First-principles data

Hf4CoP (space group P4/mcc), (101) surface, 4.0 Å film | DFT (PBEsol) | work function: 3.8 eV
Ti3Fe2Al (space group P4/mmm), (101) surface, 8.3 Å film | MS0 | work function: 3.7 eV
Y4SnTe4 (space group C2/m), (010) surface, 6.4 Å film | r²SCAN+SOC | work function: 3.9 eV
Ti2ZrMoC4 (space group R3m), (11-20) surface, 4.7 Å film | HSE06 hybrid DFT | work function: 4.1 eV
Cr<sub>2</sub>GaC (chromium gallium carbide) (space group R-3m), (11-20) surface plane, 8.5 Å thin film | DFT (PBEsol) | work function: 4.1 eV
Co<sub>3</sub>Mn<sub>3</sub>Si<sub>2</sub> (space group R3m), (11-20) surface plane, 3.9 Å thin film | HSE03 | work function: 3.9 eV
Sn<sub>2</sub>Sc<sub>6</sub>N (space group Fm-3m), (111) surface plane, 20.5 Å thin film | DFT-LDA | work function: 4.0 eV
ZrSeTe (space group P6<sub>3</sub>mc), isolated sheet, N = 2 layers | optB86b-vdW | work function: 5.0 eV